DFT results

Task: estimate the vdW-DF3-opt2 result for a sheet of Hf<sub>3</sub>S<sub>4</sub>Se<sub>2</sub> (space group P31m, #157) (thickness 1 layer) (remark: doubtful: it includes the strain energy of another functional's geometry).
Answer: formation energy -1.54 eV/atom